[r2SCAN with independent particles and G0W0's gap, at 230 nm] Ba2ZrSnO6 (Fm-3m, #225): birefringence Δn at 230 nm for a photon energy below the direct gap = 0.000, refractive index n at 230 nm (below the direct band gap) = 2.22